Simulation summary

GGA-PBEsol gives ScInN$_2$ [C2/m] (+1% biaxial strain in the (001) plane, other dimensions held) a conduction-band effective mass of 0.44 m_e.
GLLB-SC gives Zn$_2$SeTe [P3m1] a conduction-band effective mass of 0.11 m_e.
rev-vdW-DF2 gives ZnSnO2 [P4mm] a conduction-band effective mass of 0.34 m_e.
GGA-PBEsol gives Ba$_2$SnZrO$_6$ [P4/mmm] a conduction-band effective mass of 0.31 m_e.